First-principles data

Compound & Case & Theory & Remark & Result \\
\hline
amorphous InGaZnO4 & O atom (bonded to 1 In, 1 Ga and 1 Zn; to 1 In, 1 Ga and 2 Zn without the defect; 3.28 Å from the defect) at an O vacancy (charge +2; the missing O was bonded to 1 In, 1 Ga and 2 Zn; nearest metals Ga at 2.0 Å, Zn at 2.1 Å, Zn at 2.2 Å, In at 2.4 Å and Ga at 3.5 Å) & LAK on r²SCAN geometries & such values missed their lab check; a learned potential made the glass & oxygen-17 quadrupolar coupling C_Q 3.95 MHz \\
amorphous indium gallium zinc oxide with an atomic ratio of In:Ga:Zn = 2:1:1 & O atom (bonded to 3 In and 1 Ga at 1.87 to 2.34 Å), quenched sample no. 6, free of defects & HSE06 on r²SCAN geometries & such values missed their lab check; a learned potential made the glass & oxygen-17 quadrupolar coupling C_Q -3.68 MHz \\
amorphous indium gallium zinc oxide with an atomic ratio of In:Ga:Zn = 5:1:3 & O atom (bonded to 2 In and 1 Ga; 3.67 Å from the defect) at an O vacancy holding one H (charge -1; as H on metal; the missing O was bonded to 1 Ga and 2 Zn; nearest metals Zn at 2.0 Å, Zn at 2.0 Å, Ga at 2.1 Å, In at 2.6 Å and Ga at 3.3 Å) & HSE06 on r²SCAN geometries & such values missed their lab check; a learned potential made the glass; metals trap two of the electrons, and in HSE06 such forms are almost never as stable as charge +1 & oxygen-17 quadrupolar coupling C_Q 4.85 MHz \\
amorphous indium zinc oxide with an atomic In:Zn ratio of 1:3 & O atom (bonded to 3 Zn; to 4 Zn without the defect; 3.09 Å from the defect) at an O vacancy (charge +2; the missing O was bonded to 4 Zn; nearest metals Zn at 2.4 Å, Zn at 2.5 Å, Zn at 2.6 Å, Zn at 2.6 Å and Zn at 3.3 Å) & DFT-r2SCAN & such values missed their lab check; a learned potential made the glass; includes a lasting rearrangement of the glass & oxygen-17 quadrupolar coupling C_Q 1.81 MHz; electric-field-gradient (EFG) asymmetry η 0.87 \\
amorphous indium gallium zinc oxide with an atomic ratio of In:Ga:Zn = 1:2:1 & O atom (bonded to 2 In and 1 Ga; 3.07 Å from the defect) at an O vacancy holding one H (charge -1; as H on metal; the missing O was bonded to 3 In and 1 Ga; nearest metals Ga at 2.3 Å, In at 2.3 Å, In at 2.4 Å, In at 2.5 Å and Zn at 3.1 Å) & HSE06 on r²SCAN geometries & such values missed their lab check; a learned potential made the glass; it may ionize in a larger cell; metals trap two of the electrons, and in HSE06 such forms are almost never as stable as charge +1; includes a lasting rearrangement of the glass & oxygen-17 quadrupolar coupling C_Q 5.34 MHz \\
amorphous In-Ga-Zn oxide (In:Ga:Zn = 3:1:2) & O atom (bonded to 3 In and 1 Zn at 2.09 to 2.29 Å), defect-free, quenched sample 7 & LAK on r²SCAN geometries & such values missed their lab check; a learned potential made the glass; the sign means little, as η is near 1 & oxygen-17 quadrupolar coupling C_Q -2.10 MHz \\
amorphous Ga-Zn oxide (Ga:Zn = 2:1) & O atom (bonded to 2 Ga and 1 Zn; 2.89 Å from the defect) at an O vacancy (charge 0; the missing O was bonded to 1 Ga and 2 Zn; nearest metals Zn at 1.3 Å, Ga at 1.8 Å, Zn at 2.8 Å, Ga at 3.0 Å and Zn at 3.1 Å) & LAK on r²SCAN geometries & such values missed their lab check; a learned potential made the glass; includes a lasting rearrangement of the glass & oxygen-17 quadrupolar coupling C_Q 5.18 MHz \\
amorphous indium gallium oxide with an atomic In:Ga ratio of 1:1 & O atom (bonded to 2 In and 1 Ga; 3.60 Å from the defect) at interstitial H (charge -1; as a hydroxyl; nearest metals Ga at 2.4 Å, In at 2.6 Å, Ga at 2.9 Å, Ga at 3.0 Å and Ga at 3.1 Å) & HSE06 on r²SCAN geometries & such values missed their lab check; a learned potential made the glass; metals trap two of the electrons, and in HSE06 such forms are almost never as stable as charge +1; includes a lasting rearrangement of the glass & oxygen-17 quadrupolar coupling C_Q 4.30 MHz \\